Calculated properties

| compound | space group | functional | B_0 [GPa] |
|---|---|---|---|
| BaSr₃In₄N₄ | I4mm | PET-OMAD-S (machine-learned potential) | 60 |
| CsLiHgS2 | I-4m2 | PET-MAD-S 1.6 (machine-learned potential) | 26 |
| MgTaNi₂ | P4/mmm | DFT (PBEsol) | 116 |
| Hg₂Zn₃S₃Te₂ | Cm | Stillinger-Weber (force field) | 78 |
| Sr₂ZrTiO₆ | C2/m | DFT (PBEsol) | 170 |
| LaMgPd₂Zn | I4̄m2 | PET-MAD-S 1.6 (machine-learned potential) | 82 |
| TaNbAs₄ | Cm | DFT (PBEsol) | 142 |
| Sr₄Ir₄CdInSi₂ | I4mm | DFT (PBEsol) | 52 |
| Ga₅PAs₂Sb₂ | R3m | DFT (PBEsol) | 62 |
| Sc₃AlGeO₈ | Cm | MACE-MPA-0+D3(BJ) (machine-learned potential) | 130 |
| Be₂Si₂As₃P | C2 | DFT (PBEsol) | 86 |
| Ga₅P₄Sb | Cm | PET-OMAD-S (machine-learned potential) | 71 |
| Pb₃CdSnS₅ | R3m | DFT (PBEsol) | 64 |
| SnZrI₄Cl₂ | P1̄ | PET-OMAD-S (machine-learned potential) | 13 |
| Pb₄SSeTe₂ | R3̄m | DFT (PBEsol) | 50 |
| BaAuInGa2 | Imm2 | DFT (PBEsol) | 60 |